Calculated properties

We ran PBEsol ΔSCF on r²SCAN+rVV10 geometries on a surface Si atom (bonded to 4 O, and to O of the adsorbate; 0.8 Å below the adsorbate-free surface's top heavy atom) beside intact adsorbed Hf(MeCp)2Me(OMe) on dehydrated amorphous SiO2 with strained, exposed Si sites and 1.4 free OH/nm² (coverage 0.69 per nm²) (remark: its lab check passed, but had no case like this; one small patch, and a learned potential made the glass; the surface is metastable, as it has a lower form) and found that its BE(Si 2p3/2) relative to E_vac of the surface prior to adsorption (single-line experimental calibration) is 108.63 eV and its Si 2p3/2 BE shift from the substrate signal is 0.06 eV. We ran PBEsol ΔSCF on r²SCAN+rVV10 geometries on a Si atom (bonded to F and 3 C) of intact adsorbed SiMe3F on Si(100)-p(2×2) (clean, buckled dimers) (coverage 0.85 per nm²) (remark: its lab check passed, but had no case like this; at best metastable, as a reacted form is lower; less sure, as electrons probably drifted into a level that the hole pulls down) and found that its BE(Si 2p3/2) relative to E_vac of the surface prior to adsorption (single-line experimental calibration) is 107.17 eV and its Si 2p3/2 BE shift from the substrate signal is 2.83 eV.